Calculated properties

compound  space group  case  measured  theory  result
trigonal In₄TeSe₂S  #156  neutral Se vacancy (site 1 of 2), 32-atom supercell  -  HSE06@PBE  calculated widest gap near the Fermi level 0.704 eV; calculated gap between filled and empty levels 0.704 eV
orthorhombic BiSI  #62  (0 1 0) facet, d_slab = 6.2 Å  BiSI (Pnma): ionisation energy = 6.1 eV (approximate, BiOI contamination on sample surface)  PBEsol  ionization potential 5.45 eV